Calculated properties

* aqueous cleavage of the Si-H bond of SiH-H at an edge of a ten-atom, H-capped silicon cage mimicking a (100) face, by NH2O⁻, explicit solvation by 3 further H2O, 1 mol dm⁻³ etchant, by an associative mechanism: PBE0-D3(BJ)/SMD//B3LYP-D4 (remark: this method missed its lab check) Gibbs energy of activation at 25 °C taken as the largest increase from the reactants or any preceding minimum 65.8 kJ/mol, log₁₀(k_TST/s⁻¹) per bond (25 °C, [etchant] = 1 M) 1.3
* Cu (Fm-3m), randomly placed Ni atoms on Cu sites, 5.8 per 100 lattice sites: PBEsol typical nearest-neighbour Ni–Ni separation 3.21 Å, typical separation of Ni from its nearest Cu neighbour 2.49 Å, typical nearest-neighbour Cu–Cu separation 2.50 Å
* (101) surface of α-cristobalite SiO2 with 4.9 Q³ silanols per nm², reaction O-AlMeCl* + NH2 → O-AlCl(CH2)* + NH3 (hydrogen abstraction by a radical; following O-H* + AlMe2Cl → O-AlMeCl* + CH4; the grafted Al is bonded to one O and one OH of the surface), lateral cell size 1.63 nm²: transition-state theory on RPBE//r2SCAN+rVV10 (remark: not checked against measurements; a lower path may exist; depends by tenths of an eV on whether the radical is hydrogen-bonded; depends on whether the radical takes a hydrogen bond) log10(r/s⁻¹) per free site from the gas at 1 Torr and 100 °C 0.8, log10(r/s⁻¹) per free site from the gas at 1 Torr and 200 °C 1.3, log10(r/s⁻¹) per free site from the gas at 1 Torr and 300 °C 1.7, log10(r/s⁻¹) per free site from the gas at 1 Torr and 400 °C 1.9
* GaAl3P4 (P-43m), C replacing Al, alloy with an ordered atomic arrangement: DD-RSH-CAM (remark: a charge may not be stable; this method missed its lab check) charge-state transition level (1+/0) referenced to the VBM 1.84 eV, charge-state transition level (1+/0) under the CBM 0.63 eV, charge-state transition level (0/1-) referenced to the VBM 1.94 eV, charge-state transition level (0/1-) under the CBM 0.52 eV
* NiSi (Pnma), off-center C_Ni paired with off-center O_Ni, MnP-type structure, 96-site supercell, pair separation 2.78 Å (ideal site separation 2.65 Å), no shared host neighbours, C coordinated by 4 Si and 1 Ni, O by 3 Si: r2SCAN change in relaxation volume upon pair formation -1.7 Å³, largest shift in position of any host atom 0.69 Å, C Bader charge -2.49 e, d_min(C-Si) 1.90 Å, displacement of C from the ideal lattice site 0.84 Å, O Bader charge -1.72 e
* As2Se3 with an amorphous structure, one H2 molecule, in the limiting constriction of one cell, whose centre lies 2.31 Å from the nearest atom of the undistorted network, shortest contact 2.45 Å for H···Se: rev-vdW-DF2 on r2SCAN+rVV10 geometries (remark: not checked against measurements; a learned potential made the glass; a lower path may be missing) permeation barrier (highest point on the lowest-barrier path through the glass, relative to the free gas) 0.53 eV, E_a for diffusion (highest transition state on the easiest route through the glass vs. the most stable site) 0.60 eV
* first saddle point for oxidation of the Si-Si bond of SiH2(SiH3)-SiH3, a cluster model of silicon, by the HO2⁻ anion in water, 4 further explicit waters, etchant at 1 mol/L, multistep oxidation; at this point: Si-O forms: ωB97M-V/SMD//B3LYP-D4 Wiberg bond index of the Si–Si bond to the leaving group 0.99, IAO atomic charge at the Si centre 0.20 e, IAO charge on the leaving Si 0.45 e
* non-crystalline In–Ga–Zn oxide with [In]:[Ga]:[Zn] = 2:1:2, O atom (bonded to 1 In, 1 Ga and 1 Zn at 1.84 to 2.14 Å), quenched structure 7, no defects: r2SCAN (remark: such values missed their lab check; a learned potential made the glass) ¹⁷O quadrupolar coupling constant C_Q 4.26 MHz, quadrupolar asymmetry parameter η_Q 0.63
* N(CH3)4⁺-assisted Si–N cleavage by aqueous OH⁻ in the Si(CH2SiH3)(OH)2-NHSiH3 model of SiCN, 3 extra explicit H2O, [preassociated etchant] = 1 M, associative mechanism: ωB97M-V/SMD//B3LYP-D4 (remark: this method missed its lab check) Gibbs energy change ΔG for forming the prereaction complex from the separated reactants at 25 °C -14.9 kJ/mol, Gibbs free energy of the first transition state (Si-O bond formation) relative to the separated reactants at 25 °C 43.9 kJ/mol, Gibbs free energy at 25 °C of adduct intermediate Int1 referenced to the infinitely separated reactants 17.9 kJ/mol, relative Gibbs energy of TS2 (hydrogen transfer, 25 °C, separated reactants as zero) 52.4 kJ/mol, ΔG(separated reactants → adduct Int2) at 25 °C 45.5 kJ/mol, Gibbs free energy of TS3 (Si-N bond cleavage) relative to the separated reactants at 25 °C 47.5 kJ/mol
* TaBr5 adsorbed on Si-terminated TaSi2(10-12) precovered with 17.7 Ta per nm², 1.53 nm² cell: rev-vdW-DF2 (remark: this method missed its lab check on clean surfaces; the surface itself rearranges; an adsorbed state may be short-lived; it may split as it lands; the layer has a lower arrangement that the search missed) adsorption energy E_ads (negative = bound) -6.51 eV
* alpha-GeSe (Pnma), Au on Ge's site: r2SCAN+rVV10 with HSE06 band edges (remark: spin-orbit coupling matters here, and is left out; less sure for a partly filled d or f shell; may be too deep; only probably shallow; this method missed its lab check) charge-state transition level (0/1-) referenced to the VBM 0.06 eV, charge-state transition level (0/1-) under the CBM 1.30 eV
* cubic In2O3, Se replacing O, net spin moment: 1 μB for charge +3, 0 μB for charge +2, metastable defect configuration for charge +3: r2SCAN (remark: it has rearranged away from the named sites; one charge is never the lowest (negative U); one charge would lose its carrier to a band; such energies were too low in their lab check) vertical optical emission energy, conduction band to defect, charge +3 before capture 1.58 eV
* second intermediate in the aqueous cleavage of the Si-Si bond of SiF2-Si on an edge of a ten-atom cage cut from silicon and capped with H, as on a (100) face (a cluster model of silicon) by HF with H3O⁺, 3 further explicit waters, etchant at 1 mol/L, its parts already together, associative path; at this point: with the bond broken and a new group on the center: B3LYP-D4/C-PCM r(Si–Si_leaving) 3.722 Å
* Ta (P42/mnm), S migration by the interstitial mechanism, in the slowest direction, within the (001) plane: PBEsol + harmonic transition-state theory on rescaled r2SCAN geometries and vibrations (remark: not checked against measurements) log₁₀[D(100 °C)/(m² s⁻¹)] -20.8, log₁₀[D(400 °C)/(m² s⁻¹)] -14.1, log₁₀[D(800 °C)/(m² s⁻¹)] -11.2, activation energy for diffusion from the Arrhenius slope at 400 °C 1.10 eV, common logarithm of the diffusion frequency factor D₀ in m²/s at 400 °C -5.9
* gaseous Ba(OH)2, name: dihydroxobarium: binary-encounter-Bethe (BEB) theory on Hartree-Fock orbitals with an ωB97M-V threshold (remark: this method missed its lab check; too low, as an outer core shell is left out) maximum of the total ionization cross section σ_ion(E) for electron collisions 8.21 Å²
* a-InGaO (In:Ga = 1:5), O atom (neighbours Ga at 1.87 Å (which has 4 O), Ga at 1.90 Å (5 O), Ga at 2.15 Å (3 O); 3.08 Å from the defect) at an O vacancy holding one H (charge -1; as H on metal; the missing O was bonded to 3 Ga; nearest metals Ga at 1.8 Å, Ga at 1.8 Å, Ga at 2.0 Å, Ga at 3.3 Å and Ga at 3.6 Å): LAK on r2SCAN geometries (remark: such values missed their lab check; a learned potential made the glass; metals trap two of the electrons, and in HSE06 such forms are almost never as stable as charge +1) ¹⁷O quadrupolar coupling constant C_Q 5.88 MHz, quadrupolar asymmetry parameter η_Q 0.18